r2SCAN run on Ca2Pd3PtAs4 (P-4m2) finished: N(E_F) with SOC = 0.41 per eV per atom
r2SCAN shifted to the HSE06 gap run on Ba₂Hf₃O₈ (barium hafnium oxide) (C2/m) finished: direct-transition absorption onset at α = 1 × 10⁴ cm⁻¹ = 6.03 eV, calculated onset energy in excess of the band gap E_g = 0.33 eV, direct-transition absorption onset at α = 10 × 10⁴ cm⁻¹ = 6.51 eV, direct optical absorption coefficient α at λ = 589 nm = 0.00 per μm, ideal solar cell efficiency for a 0.5 μm thick absorber with direct absorption only = 0.0 %